AgSmS2 in R-3m by MACE-MPA-0 (machine-learned potential) => lowest zone-center optical phonon frequency (negative if imaginary) 32.39 cm-1
HfIrSn in Pnma by PET-OMat-S (machine-learned potential) => lowest zone-center optical phonon frequency (negative if imaginary) 50.35 cm-1
UFe2P2 in P4/nmm, +1.5% biaxial strain in the (001) plane by MACE-MPA-0 (machine-learned potential) => lowest zone-center optical phonon frequency (negative if imaginary) 57.61 cm-1
Mg2YTaO6 (magnesium yttrium tantalum oxide) in R3 by DFT (PBEsol) => lowest zone-center optical phonon frequency (negative if imaginary) 161.7 cm-1, direction-averaged optical dielectric constant 4.162, long-wavelength refractive index n∞ averaged over polarisation directions 2.040, double refraction (ne − no) -0.036
BeMg3S4 (beryllium magnesium sulfide) in P-43m by PET-MAD-S 1.6 (machine-learned potential) => lowest zone-center optical phonon frequency (negative if imaginary) 132.8 cm-1
La2Ti2HfZrPt4 in C222 by SevenNet-0 (machine-learned potential) (remark: doubtful: it relaxed to a cell whose proportions differ from the given one's by over 8%) => lowest zone-center optical phonon frequency (negative if imaginary) -31.17 cm-1
TlNa2Bi in Pmmn by PET-MAD-S 1.6 (machine-learned potential) => lowest zone-center optical phonon frequency (negative if imaginary) 29.63 cm-1
Ba2SrBr6 in P-62m by vdW-DF3-opt2 => lowest zone-center optical phonon frequency (negative if imaginary) 52.28 cm-1
K4Ta3NbO12 (potassium tantalum niobium oxide) in Im-3m by MACE-MPA-0 (machine-learned potential) => lowest zone-center optical phonon frequency (negative if imaginary) -109.0 cm-1
intermetallic BaIn6Sn2 in P4/mmm by HSE06 hybrid DFT => lowest zone-center optical phonon frequency (negative if imaginary) 19.40 cm-1
intermetallic V3Pd2Pt in P4/mmm by MACE-MPA-0 (machine-learned potential) => lowest zone-center optical phonon frequency (negative if imaginary) 70.00 cm-1
ordered Hf1.5Zr2.5Zn in Amm2 by PET-OMat-S (machine-learned potential) => lowest zone-center optical phonon frequency (negative if imaginary) 72.78 cm-1
KNaAl2Ge2 in P4mm, at 8 GPa by r2SCAN meta-GGA => lowest zone-center optical phonon frequency (negative if imaginary) 88.94 cm-1
C8H10 in Pbca by r2SCAN+D3(BJ) => lowest zone-center optical phonon frequency (negative if imaginary) 15.24 cm-1
intermetallic Co2NiCu5 in C2/m by PET-OMat-S (machine-learned potential) => lowest zone-center optical phonon frequency (negative if imaginary) -65.41 cm-1
HgCd3S3Te in P3m1 by Stillinger-Weber (force field) => lowest zone-center optical phonon frequency (negative if imaginary) 45.77 cm-1
YLuK2F8 (yttrium lutetium potassium fluoride) in P4/mmm by SevenNet-0 (machine-learned potential) => lowest zone-center optical phonon frequency (negative if imaginary) 28.94 cm-1
intermetallic Fe6GaMg in P4/mmm by DFT (PBEsol) => lowest zone-center optical phonon frequency (negative if imaginary) 155.2 cm-1
intermetallic TaNb2 in Cmmm by SevenNet-l3i5 (machine-learned potential) => lowest zone-center optical phonon frequency (negative if imaginary) 79.74 cm-1
CO2 in R-3c, at p = 1 GPa by PET-OMAD-S+D3(BJ) (machine-learned potential) => lowest zone-center optical phonon frequency (negative if imaginary) 25.14 cm-1
intermetallic Ag2PdSn in P3m1 by PET-OMat-S (machine-learned potential) => lowest zone-center optical phonon frequency (negative if imaginary) 47.61 cm-1
PbSnMgSe3 (lead tin magnesium selenide) in P21/m by SevenNet-0 (machine-learned potential) => lowest zone-center optical phonon frequency (negative if imaginary) 23.70 cm-1
Fr4AgBr3 (francium silver bromide) in Cmmm by DFT (PBEsol) => lowest zone-center optical phonon frequency (negative if imaginary) 17.92 cm-1, photon energy at which the absorption coefficient reaches 10 μm⁻¹ 2.277 eV, reflectance R at λ = 589 nm 17.29 %, refractive index n (λ = 589 nm) 2.423, optical constant k at λ = 589 nm 0.030, refractive index n (λ = 193 nm) 1.781
C10H6Tl2F4N4 in C2/m, at p = 4 GPa by rVV10 => lowest zone-center optical phonon frequency (negative if imaginary) -26.84 cm-1